Calculated properties

In4PtSc in Cmcm was studied in r2SCAN, where its reflectance (450 nm) equals 64 %, its reflectance (550 nm) equals 64 %, its reflectance (633 nm) equals 63 % and its reflectance (650 nm) equals 63 %.
SnInLiO4 in Imma was studied in r2SCAN, where its electron mass (along a) equals 0.34 m_e, its electron mass (along c) equals 0.35 m_e and its electron mass (along b) equals 0.36 m_e.
Within r2SCAN, Bi2IrZr3Hf3 in P-62m (remark: metallic, and in good metals electrons carry most of the heat) is found to have a bulk over shear modulus of 1.90, a longitudinal sound speed of 4.18 km/s, a transverse sound speed of 2.33 km/s, a mean sound speed of 2.59 km/s, a Debye temperature of 274 K and a minimum lattice thermal conductivity of 0.62 W/(m K).
A-type Eu2O3 in P-3m1 was studied in r2SCAN, where its electron density of states mass equals 11 m_e, its effective density of conduction states at 300 K equals 8.9e+20 per cm³, its distance to the next conduction band of its spin equals 0.29 eV, its distance to the conduction bottom of the other spin equals 3.65 eV, its hole mass equals 2.8 m_e and its hole density of states mass equals 4.6 m_e.
NiSc3Ge3 in C2/m was studied in r2SCAN, where its electrons per atom (filled shells, Ge 4p) equals 3.2 and its band centre from the Fermi level (filled shells, Ge 4p) equals -3.11 eV.
Y6SbTe5 in C2/m was studied in r2SCAN+rVV10, where its volume equals 29.1 Å³ per atom.
Within r2SCAN+rVV10, Bi3La8Sb3 in C2 is found to have a states at the Fermi level of 1.03 per eV per atom.
Within r2SCAN, ZrTi3N4 in Pm-3m is found to have a bulk modulus of 282 GPa.
Al2GaV2 in C2/c was studied in r2SCAN, where its elastic constant (C46) equals -0.1 GPa.
IrLi6NaO6 in C2/m was studied in r2SCAN, where its magnetic moment equals 0.00 μB per atom.
Within r2SCAN, GaLaGe2 in P-3m1 is found to have an interband ε2 (0.5 eV) of 46, an interband ε2 (0.75 eV) of 28, an interband ε2 (1 eV) of 38, an interband ε2 (1.25 eV) of 37, an interband ε2 (1.5 eV) of 27 and an interband ε2 (2 eV) of 17.
Within r2SCAN, TaRh6Pt2 in C2/m is found to have a nearest neighbours (Rh–Rh) of 2.64 Å, a nearest neighbours (Rh–Pt) of 2.70 Å and a nearest neighbours (Ta–Rh) of 2.71 Å.